DFT results

Compound & Method & Remark & Formation energy of the Al vacancy [eV] & Formation energy of the Al self-interstitial [eV] \\
\hline
Al self-diffusion along the Σ3 (111)[1-10] symmetric tilt grain boundary in fcc Al & RPBE & the same calculation in r2SCAN missed its lab check & 0.59 & 2.63 \\